DFT results

crystal  space group  system  functional  remark  result
MnP-type RuP  -  at 12 GPa  DFT (r2SCAN)  -  reflectance at 589 nm 45.40 %; real refractive index (589 nm) 4.106; extinction coefficient at 589 nm 2.002; real refractive index (193 nm) 2.754; extinction coefficient at 193 nm 2.458
Al5Sc3  Cmmm  -  DFT-PBEsol  -  DOS near EF (about ±0.2 eV) 0.579 states/eV per atom; G_VRH 57.23 GPa; Young's modulus (Voigt–Reuss–Hill average) 140.0 GPa; polycrystalline Poisson's ratio ν (Hill average) 0.223; longitudinal wave velocity of the polycrystalline aggregate 7.208 km/s; transverse sound velocity vt of the polycrystalline aggregate 4.303 km/s
Y2PdMn3In4  P-4m2  -  DFT-PBEsol  -  ΔEf -0.04 eV per atom
stannite Cu2HgGeS4  I-42m  +2% uniaxial strain along [100]  DFT (r2SCAN)  -  energy relative to the unstrained structure 1.259 meV/atom; uniaxial stress (tension positive) 1.036 GPa
C6H12Se2  P-1  -  HSE06+D3  -  calculated VBM–CBM gap 2.77 eV
Na2MgCl2Br2  Cmmm  -  SevenNet-0+D3(BJ) (machine-learned potential)  -  G_VRH 12.18 GPa; Young's modulus (Voigt–Reuss–Hill average) 30.63 GPa; polycrystalline Poisson's ratio ν (Hill average) 0.257; longitudinal wave velocity of the polycrystalline aggregate 3.595 km/s; transverse sound velocity vt of the polycrystalline aggregate 2.055 km/s; Debye temperature from elastic wave velocities 233.2 K
B8AsP3Sb4  C2  -  PET-OMAD-S (machine-learned potential)  -  K0 128 GPa
In2CO  R-3m  -  r2SCAN+rVV10  -  DOS near EF (about ±0.2 eV) 0.099 states/eV per atom
HfZr3P4  P-6m2  P-6m2 order with 15% unlike pairs  DFT (r2SCAN)  -  volume per atom 18.5 Å^3/atom
W2NiPt  P4/mmm  -  DFT (r2SCAN)  -  volume per atom 14.3 Å^3/atom
Au4Ag2Cd3  C2/m  -  optB88-vdW  -  DOS near EF (about ±0.2 eV) 0.328 states/eV per atom
Sr2AuZn  P21/m  -  mBEEF  -  DOS near EF (about ±0.2 eV) 0.698 states/eV per atom
Rh5Ni  Cmmm  -  DFT (r2SCAN)  -  mass density 11.97 g/cm³; mean NN distance 2.638 Å; unit-cell parameter a 3.763 Å; cell parameter along the b axis 11.28 Å; lattice constant c 3.747 Å; average distance from the Ni site to its 12 nearest neighbors 2.651 Å
V2Mo3  R-3m  -  MACE-MPA-0 (machine-learned potential)  -  G_VRH 93.70 GPa; Young's modulus (Voigt–Reuss–Hill average) 252.9 GPa; stiffness matrix element C11 387.9 GPa; stiffness matrix element C12 204.7 GPa; stiffness matrix element C13 234.8 GPa; stiffness matrix element C33 398.1 GPa
NiS2O7  P-1  -  DFT-PBEsol  doubtful  conduction-band effective mass 2.26 m₀
ZrTaGaC  P-3m1  -  PET-MAD-S 1.6 (machine-learned potential)  -  stiffness matrix element C44 124.4 GPa; polycrystalline Poisson's ratio ν (Hill average) 0.234; longitudinal wave velocity of the polycrystalline aggregate 5.597 km/s; transverse sound velocity vt of the polycrystalline aggregate 3.300 km/s; Debye temperature from elastic wave velocities 436.2 K